DFT results

## (1 0 0) Ag$_{7}$Cu surface (space group Cmmm, no. 65), film 19.4 angstroms in thickness
DFT (LDA) results
remark: doubtful: it includes the strain energy of another functional's geometry
surface energy: 1.4 J/m²

## ε-iron monosilicide (space group P2$_{1}$3, no. 198), Zn on the Si site, 1 of 16 replaced
PBEsol+DMFT results
largest lasting moment of a d shell in the paramagnet: 0.599 μB
largest instantaneous moment of a d shell: 1.752 μB

## TaWS$_{3}$Se (space group Cm, no. 8)
r2SCAN+D3(BJ)-ATM results
energy of formation: -1.0 eV per atom

## In2NP (space group Cm), Si substituting for P (site 3 of 3), 1 in 9
DFT-HSE06 results
substitution energy: 2.2 eV

## ordered Cd$_{0.8}$Zn$_{0.2}$Se$_{0.1}$S$_{0.7}$Te$_{0.2}$ (space group C2, no. 5)
DFT-r2SCAN results
volume: 26 Å³ per atom

## MnPd2Pt2Zn3 (space group Pmmm)
DFT-HSE06 results
bulk modulus: 159 GPa

## (10-11) ScCo$_{6}$Ge$_{6}$ surface (space group P6/mmm, no. 191), film 7.5 angstroms in thickness
PET-MAD-S 1.6 (machine-learned potential) results
surface energy: 1.7 J/m²

## Ba$_{3}$ScTi$_{2}$O$_{9}$ (space group P-3m1, no. 164)
rMS-RPBEl results
remark: doubtful
volume: 14 Å³ per atom

## CsKPtTe$_{2}$ (space group Imm2, no. 44)
HISS results
remark: doubtful
mean electron mass: 0.47 electron masses

## bismuth selenide bromide (BiSeBr), freestanding sheet
DFT-HSE06 results
remark: doubtful
ionization potential: 6.7 eV

## copper gallium ditelluride (CuGaTe$_{2}$), (110)-oriented slab, ca. 8 Å thick, outermost tellurium exchanged for selenium
DFT (LDA) results
ionization potential: 5.0 eV

## MgMoRh$_{2}$ (space group P4/mmm, no. 123), neutral antisite Rh on the Mo sublattice, 32-atom cell, μ$_{i}$ = μ$_{i}$(pure element)
DFT-PBEsol results
defect formation energy: 0.1 eV

## MgCdSSe (space group Pmn21), (100) surface, 10.4 Å film
rev-vdW-DF2 results
calculated band gap: 2.0 eV

## CuBiSF2 (space group Cmcm), (100) surface, 7.7 Å film
DFT-PBEsol results
ionization potential: 5.6 eV

## ZrSnS$_{4}$ (space group P2$_{1}$/m, no. 11), freestanding sheet, layer count 1
TASK results
calculated band gap: 2.1 eV

## Mo2SSeTe2 (space group C2/m), sheet, 2 layers
GW (G0W0@r2SCAN) results
calculated smallest direct gap: 1.854 eV

## NaGeP (space group P6$_{3}$mc, no. 186)
DFT (LDA) results
remark: doubtful: it includes the strain energy of another functional's geometry
energy of formation: -0.3 eV per atom

## Rb$_{2}$VCl$_{4}$Br$_{2}$ (space group I4/mmm, no. 139)
DFT-PBEsol results
bulk modulus: 13 GPa

## ordered Sn$_{0.375}$Ge$_{0.625}$Se$_{0.375}$Te$_{0.625}$ (space group Pm, no. 6), neutral Te monovacancy (site 5 of 5), 32-atom cell, μ$_{i}$ = μ$_{i}$(pure element)
DFT-PBEsol results
defect formation energy: 1.4 eV

## Ca2PtP (space group Amm2), (010) surface, 4.3 Å film
DFT-HSE06 results
work function: 2.1 eV

## (1 0 0) Ti$_{5}$Pd surface (space group Cmmm, no. 65), film 6.6 angstroms in thickness
DFT-r2SCAN results
density of states within about 0.2 eV of the Fermi level: 1.619 states/eV per atom

## Hf$_{2}$ZrSe$_{6}$, freestanding sheet
LAK results
ionization potential: 6.0 eV

## Zr2TiC3 (space group I4/mmm)
DFT-HSE06 results
density of states within about 0.4 eV of the Fermi level: 0.103 states/eV per atom

## ordered GaSb$_{0.5}$As$_{0.5}$ (space group Cmmm, no. 65)
DFT-r2SCAN results
calculated band gap: 0.4 eV
lab value: GaSb0.5As0.5 (alloy, F-43m): band gap 0.81 eV